ScPdCu₄ in F4̄3m, #216 by DFT-r2SCAN => bulk modulus B_0 148 GPa
Sc2PtB6 in Pbam by DFT-r2SCAN => volume per atom 9.8 Å^3/atom